DFT results

At the DFT (r2SCAN) level, La4Au5Zn3 [Pm, monoclinic] shows a Zn 3d electron count per atom (filled states) of 9.9 and a centre of gravity of the occupied Zn 3d states with respect to the Fermi energy of -7.39 eV. According to DFT (r2SCAN), KGdPdO3 [C2/m, monoclinic] has a maximum local spin magnetic moment μ_spin within a sphere of 6.85 Bohr magnetons. According to DFT (r2SCAN), La2Zn3In5 [Ibam, orthorhombic] has an absorptive part of the interband relative permittivity at 0.5 eV of 42, an absorptive part of the interband relative permittivity at 0.75 eV of 44, an absorptive part of the interband relative permittivity at 1 eV of 43, an absorptive part of the interband relative permittivity at 1.25 eV of 34, an absorptive part of the interband relative permittivity at 1.5 eV of 29 and an absorptive part of the interband relative permittivity at 2 eV of 28. At the r2SCAN+rVV10 level, Ag2InGaTe4 [I-42m] shows a splitting of the top two valence bands of 0.00 eV. At the hybrid DFT (HSE06) level, TlGeSbO4 [P2_1/m, monoclinic] shows a calculated E_g^dir of 4.01 eV, a calculated fundamental gap including spin–orbit effects of 3.70 eV and a calculated lowest direct bandgap including spin-orbit interaction of 3.90 eV. According to DFT (r2SCAN), CrFePt2 [I-4m2, tetragonal] has a lightness (L*) of 82, a colour parameter a* of 0.00, a CIELAB yellow-blue coordinate b* of 1 and a C* (CIELAB color) of 1. According to r2SCAN shifted to the HSE06 gap, Ag2Mo2O5(SeO3)2 [C2/c, monoclinic] has an E_onset (direct absorption, α = 1/μm) of 3.27 eV, a calculated energy difference ΔE (absorption onset minus band gap) of 0.06 eV, an E_onset (direct absorption, α = 10/μm) of 3.51 eV, a linear absorption coefficient (direct transitions, 589 nm) of 0.00 per μm and a photovoltaic efficiency limit of a 0.5 μm film from direct optical transitions of 2.4 %. According to DFT (r2SCAN), Ca8Pt2Bi [C2/m] has a volume per atom of 31.1 Å^3/atom.